* W2Si3Ge (Amm2): DFT-PBEsol formation energy -0.06 eV per atom
* orthorhombic Al₂ZrO₅ (No. 63): MACE-MPA-0 (machine-learned potential) formation energy -3.24 eV per atom